With r2SCAN with HSE06 band edges, we obtain for a sulfur dopant on a phosphorus site (S_P) in cubic Sn2Ag3Si3P6 (I-43m) a transition level above valence band (+1/0) of 0.31 eV, a transition level below conduction band (+1/0) of 0.20 eV, a transition level above valence band (0/-1) of 0.49 eV and a transition level below conduction band (0/-1) of 0.02 eV.

With r2SCAN with HSE06 band edges, we obtain for Mn on Ca's site in Ca(OH)Cl (P63mc) a transition level above valence band (+2/+1) of 1.18 eV, a transition level below conduction band (+2/+1) of 5.71 eV, a transition level above valence band (+1/0) of 2.15 eV, a transition level below conduction band (+1/0) of 4.74 eV, a transition level above valence band (0/-3) of 6.44 eV and a transition level below conduction band (0/-3) of 0.45 eV.

Calculations on a hafnium self-interstitial (Hf_i) in tetragonal ZrHfO4 (P-4m2) with DD-RSH-CAM (remark: further charges may be stable) yield a transition level above valence band (+4/+2) of 4.31 eV, a transition level below conduction band (+4/+2) of 2.62 eV, a transition level above valence band (+2/+1) of 5.24 eV, a transition level below conduction band (+2/+1) of 1.69 eV, a transition level above valence band (+1/0) of 5.26 eV and a transition level below conduction band (+1/0) of 1.68 eV.

Calculations on a lithium dopant on a zinc site (Li_Zn) in monoclinic BaZn2As2O8 (P2_1/c) (Wyckoff 4e, x = 0.43, y = 0.08, z = 0.72) with r2SCAN with HSE06 band edges (remark: further charges may be stable) yield a transition level above valence band (0/-1) of 1.83 eV and a transition level below conduction band (0/-1) of 3.37 eV.

With HSE06, we obtain for a vanadium dopant on a titanium site in tetragonal Sn2TiO4 (P4_2/mbc) a transition level above valence band (0/-1) of 0.57 eV and a transition level below conduction band (0/-1) of 1.38 eV.

Calculations on a gallium-on-silicon antisite (Ga_Si) in tetragonal GaAgSiS4 (I-4) with HSE06 (remark: further charges may be stable) yield a transition level above valence band (+1/0) of 0.08 eV, a transition level below conduction band (+1/0) of 3.48 eV, a transition level above valence band (0/-1) of 0.46 eV and a transition level below conduction band (0/-1) of 3.10 eV.

Calculations on Li on Cd's site in HgCdS2 (Pna21) with HSE06 yield a transition level above valence band (+1/-1) of 0.32 eV and a transition level below conduction band (+1/-1) of 1.00 eV.

With HSE06, we obtain for a sulfur vacancy (V_S) in tetragonal AlCu2BS4 (I-4) a transition level above valence band (+2/0) of 0.70 eV, a transition level below conduction band (+2/0) of 2.30 eV, a transition level above valence band (0/-1) of 2.29 eV, a transition level below conduction band (0/-1) of 0.72 eV, a transition level above valence band (-1/-2) of 2.76 eV and a transition level below conduction band (-1/-2) of 0.24 eV.